DFT results

formula; symmetry; system; functional; remark; result
O vacancy in a-InGaZnO4; -; mean over samples, Fermi level at the conduction band minimum, against ½O2; r²SCAN; "a learned potential made the glass; not checked against measurements"; "E_form (q = +2, most stable site) 1.94 eV; E_form (q = 0, most stable site) 2.78 eV"
PhSH adsorbed on hydroxylated monoclinic ZrO2(-111), with 4.5 bridging OH per nm²; -; coverage 0.75 per nm², intact; ωB97M-V//r2SCAN+rVV10; "not checked against measurements; at best metastable, as a reacted form is lower in r2SCAN+rVV10"; adsorption energy, defined as E(adsorbate/surface) − E(surface) − E(free adsorbate) -1.19 eV
perovskite-type SrHfO3 in which barium replaces 4 of the strontium atoms in 8 formula units; -; one quasi-random cell, stress-free, space group Pmm2; HSE06 on r2SCAN+rVV10 geometries; not checked against measurements; calculated energy gap 5.46 eV
GaAs; F-43m; ordered alloy with B on 1 of 8 Ga sites, neutral Ga7BAs8 cell of symmetry F-43m, in shear on (111) along [11-2], other stresses relaxed; RPBE; "not checked against measurements; earlier instabilities weren't tested"; "ideal shear strength (first maximum of the true stress) 5.32 GPa; shear strain (engineering) at peak stress 28 %; change in ideal shear strength relative to the pure host 0.3 %"
breakup of the free InCl2(OSiH3)⁻ ion into separated InCl2 and SiH3O⁻ fragments; -; -; ωB97M-V//ωB97X-D3(BJ); not checked against measurements; dissociation energy at 0 K 2.88 eV
gaseous OsO4; -; name: osmium tetroxide; PBE0-D3(BJ)//ωB97X-D3(BJ); "not checked against measurements; the double hybrid and the other functionals disagree"; ionization energy (adiabatic) 12.36 eV
amorphous phase of In-Ga-Zn-O with 2:1:1 cation stoichiometry; -; "O atom (neighbours Ga at 1.84 Å (which has 4 O), Zn at 2.00 Å (4 O), In at 2.27 Å (5 O), In at 2.29 Å (5 O); 2.46 Å from the defect) at an O vacancy (charge +1; the missing O was bonded to 3 In and 1 Ga; nearest metals In at 1.9 Å, In at 2.0 Å, Ga at 2.4 Å, In at 2.8 Å and Zn at 3.3 Å)"; LAK on r2SCAN geometries; "a learned potential made the glass; it may ionize in a larger cell; this form is never the stable one in HSE06"; "s-channel spin population in the atom's projector augmented-wave sphere 0.007 electrons; p-orbital spin population in the atom's PAW sphere 0.040 electrons"
HfSiO4; I41/amd; P(Si), charge -2, spin 1/2, about C1 symmetry, nucleus: O with 1 Si at 1.67 Å and 2 Hf at 2.10 to 2.12 Å, 2.72 Å from the atom with the most spin; PBEsol on HSE06 geometries; this charge is never the stable one; "isotropic hyperfine parameter a for ¹⁷O -16.9 MHz; axial component of the ¹⁷O hyperfine tensor, (A∥ − A_iso)/2 -1.92 MHz; eQV_zz/h at the ¹⁷O nucleus -2.12 MHz; ∫(ρ↑ − ρ↓) dV over the atom's Voronoi cell 0.014 electrons"